r²SCAN predicts that Al₁₂O₁₇ in Cm has a mean atomic volume of 11 Å^3/atom.

HSE gives GaZnON in Pmn2₁ a mean atomic volume of 12 Å^3/atom.

r²SCAN gives Ta₂O₅ in I4₁/amd a D_calc of 7.59 g/cm³, an energy above the lowest-energy combination of other phases of -109 meV atom⁻¹ and an E_coh of 7.35 eV per atom. Experimentally, Ta2O5 (phase not stated) has a density of 8.2 g/cm³ (printed as specific gravity) and a cohesive energy of 7.16 eV per atom (atomization enthalpy at 298 K, from measured heats, thermochemical cycle).

HSE predicts that Nb₃RbO₈ in P2₁/m has a mean atomic volume of 16 Å^3/atom.